{"formula": "α-cristobalite SiO2(101) with a single-silanol density of 4.9 nm⁻²", "case": "band of the O-H stretch of weakly hydrogen-bonded OH bonded to Si (the lower in wavenumber of 2 such; 3 modes per cell) at the reacting site before the step O-SiMe3* + AlCl3 → O-AlCl2* + SiMe3Cl (earlier: SiMe3(NMe2) binds at O-H and loses NMe2 as HNMe2), slab model with a cell area of 1.6 nm²", "xc": "rev-vdW-DF2", "mean length of the stretching bonds [Å]": 0.981}
{"formula": "β-Si3N4(0001) with 6.0 NH2 and 6.0 NH per nm²", "case": "band of the Si-N stretch of NH2 bonded to Si (mixed with the motion of the slab's own bonds; 6 modes per cell) at the reacting site before the step N-H* + HfBr4 → N-HfBr3* + HBr, 1.5 nm² cell", "xc": "rev-vdW-DF2", "mean length of the stretching bonds [Å]": 1.741}
{"formula": "Ru(0001) with 0.25 ML of O in hcp hollows, (2×2)", "case": "band of the C-H stretch of CH2 bonded to C and Ru (the lower in wavenumber of 2 such; one mode per cell) at the reacting site after the step Pt(MeCp)Me3 → C9H15Pt* + H* (Pt(MeCp)Me3 dissociates at a C-H bond of the ring's methyl), slab model with a cell area of 1.0 nm²", "xc": "PBEsol", "remark": "the product may have lower forms", "mean length of the stretching bonds [Å]": 1.114}
{"formula": "hydroxylated (-111)-oriented monoclinic HfO2 surface with 2.3 × 10¹⁴ terminal and 2.3 × 10¹⁴ bridging OH per cm²", "case": "band of the Hf-O stretch of OH bonded to Hf (mixed with the torsion of OH bonded to Hf; one mode per cell) at the reacting site before the step O-H* + InMe3 → O-InMe2* + CH4, slab model with a cell area of 1.3 nm²", "xc": "rev-vdW-DF2", "mean length of the stretching bonds [Å]": 2.050}